With binary-encounter-Bethe (BEB) theory on G0W0 levels//ωB97X-D3(BJ), we obtain for gaseous SbI (name: antimony monoiodide) (remark: not checked against measurements) a σ_ion (total, electron impact, 10 eV) of 0.583 Å², a σ_ion (total, electron impact, 12 eV) of 2.05 Å², a σ_ion (total, electron impact, 15 eV) of 4.34 Å², a σ_ion (total, electron impact, 20 eV) of 7.12 Å², a σ_ion (total, electron impact, 30 eV) of 10.0 Å² and a σ_ion (total, electron impact, 50 eV) of 11.1 Å².
Calculations on the reaction Si2H6* → 2 SiH3* on Si-terminated C54-TiSi2(111) precovered with 3.9 (Cp) per nm² (simulation cell of 1.82 nm² in the surface plane) with rev-vdW-DF2 (remark: the layer has a lower arrangement that the search missed) yield a transition-state Si–Si bond length for the bond being broken of 2.76 Å, a TS imaginary mode frequency with a frozen slab (absolute value) of 147 cm^-1, a Q_ads^TS (Bader, net) of -0.53 e and a zero-point energy correction to the forward activation energy of -0.05 eV.